DFT results

1. gas-phase reaction CoCp(CO) + Si(OH)(OSiH3)3 → CoH(OSi(OSiH3)3)Cp(CO), second reactant: a molecular model of a lone silanol; surface modeled: silica: r2SCAN-D4//ωB97X-D3(BJ) (remark: not checked against measurements) enthalpy of reaction at 298 K -32.8 kJ mol⁻¹
2. gas-phase abstraction Co(tmeda)Cl2 + CH3 → Co(tmeda)Cl + CH3Cl, tmeda: tetramethylethylenediamine: PBE0-D3(BJ)//ωB97X-D3(BJ) (remark: the same calculation in ωB97M-V missed its lab check on transition metals' reaction enthalpies) enthalpy of reaction at 298 K 65.7 kJ mol⁻¹
3. gas-phase reaction Zr(OMe)3(OiPr) → ZrH(OMe)3 + Me2CO: ωB97M-V//PBE0-D3(BJ) (remark: not checked against measurements) reaction enthalpy at 298 K 212.9 kJ mol⁻¹, G(products) − G(reactants) at 298 K and 1 bar 163 kJ mol⁻¹, G(products) − G(reactants) at 500 K and 1 bar 125 kJ mol⁻¹, G(products) − G(reactants) at 700 K and 1 bar 88 kJ mol⁻¹
4. the gas-phase reaction SiF3(NHEt) → SiHF3 + HN=CHMe: r2SCAN-D4//PBE0-D3(BJ) (remark: not checked against measurements) reaction enthalpy at 298 K 168.0 kJ mol⁻¹